First-principles data

When the band of the Si-O stretch of OH bonded to Si (the higher in wavenumber of 2 such; one mode per cell) at the reacting site after the step O-SiH3* + H2O → O-SiH2(OH)* + H2 (earlier: SiH3(NiPr2) binds at O-H and loses NiPr2 as HNiPr2) on α-cristobalite SiO₂(101) surface with 4.9 single silanol groups per nm² (in-plane cell area of 1.6 nm²) is calculated with r2SCAN+rVV10 (remark: such values missed their lab check in r2SCAN+rVV10; the product may have lower forms), the band position (harmonic approximation) is 959 cm^-1 and the ω_harm (D in place of H) is 957 cm^-1.